Computed values

monoclinic Y<sub>2</sub>Si<sub>4</sub>CN<sub>6</sub> (P2<sub>1</sub>/c), site: Y1
functional: r2SCAN+U ΔSCF, scaled to measurement
energy of Ce³⁺'s lowest 4f-5d absorption: 2.55 eV
energy of Ce³⁺'s 5d-4f emission: 2.06 eV

monoclinic BaSrMgSi<sub>2</sub>O<sub>7</sub> (P2<sub>1</sub>)
functional: r2SCAN+U ΔSCF, scaled to measurement
energy of Ce³⁺'s lowest 4f-5d absorption: 3.82 eV
energy of Ce³⁺'s 5d-4f emission: 3.67 eV

Ba2SrTeO6 (R-3)
functional: r2SCAN+U ΔSCF, scaled to measurement
energy of Ce³⁺'s lowest 4f-5d absorption: 3.35 eV